First-principles data

formula & space group & case & theory & remark & formation enthalpy [eV] \\
\hline
CdHg$_3$Te$_4$ & P$\bar{4}$m2, #115 & neutral mercury vacancy (site 2 of 2), 32-atom cell, from the pure elements & DFT-PBEsol & - & 1.5 \\
Zr$_{10}$Si$_7$ & P$\bar{3}$1m, #162 & neutral interstitial carbon, 34-atom cell, Si-rich & DFT-HSE06 & doubtful: it includes the strain energy of another functional's geometry & -0.8 \\
BaSrAgSb & F$\bar{4}$3m, #216 & neutral barium vacancy, 32-atom cell, from the pure elements & DFT-PBEsol & doubtful & 2.6 \\
Rb$_2$MgMnF$_6$ & P4/mmm, #123 & neutral rubidium self-interstitial, 30-atom cell, from the pure elements & DFT-r2SCAN & not the ground state & 6.1 \\
Pt$_6$Ga$_8$Si & R$\bar{3}$, #148 & neutral platinum vacancy, 30-atom cell, from the pure elements & r2SCAN+SOC & doubtful: it includes the strain energy of another functional's geometry & 1.9 \\
Ta$_2$W$_2$S$_3$Se$_5$ & P3m1, #156 & neutral sulfur vacancy (site 2 of 3), 36-atom cell, from the pure elements & rVV10 & - & 3.7 \\
YAsTe & P4/nmm & neutral As-on-Te antisite, 48-atom cell, from the pure elements & MS-PBEl & doubtful: it includes the strain energy of another functional's geometry & 1.2 \\
WPd$_4$ & R$\bar{3}$m, #166 & neutral interstitial carbon, 35-atom cell, from the pure elements & DFT-PBEsol & - & 1.0 \\
Na2ScCrSe4 & P2/m & neutral Na vacancy (site 1 of 2), 32-atom cell, from the pure elements & DFT-r2SCAN & - & 2.7 \\
Ca$_2$Zn$_3$Ga$_4$Al & P$\bar{4}$m2, #115 & neutral calcium vacancy, 40-atom cell, from the pure elements & r2SCAN+SOC & doubtful: it includes the strain energy of another functional's geometry & 3.0 \\
SrCu$_2$Se$_2$ & P$\bar{3}$m1, #164 & neutral copper vacancy, 45-atom cell, from the pure elements & DFT-r2SCAN & - & -0.1 \\
Sc$_2$ZrO & Cmmm, #65 & neutral interstitial xenon, 36-atom cell, from the pure elements & SCAN+rVV10 & doubtful: it includes the strain energy of another functional's geometry & 7.3 \\